PBE run on monoclinic Ge1 O6 Si2 (C2, No. 5) finished: formation energy referenced to the P3121 phases of SiO2 and GeO2 = 6.807 meV atom⁻¹